{"formula": "EuIG garnet", "xc": "r2SCAN+D3", "single-crystal elastic constant C33 [GPa]": 259, "single-crystal elastic constant C44 [GPa]": 68.8, "single-crystal elastic constant C66 [GPa]": 68.8, "measured": "C44 76.2 GPa (garnet)"}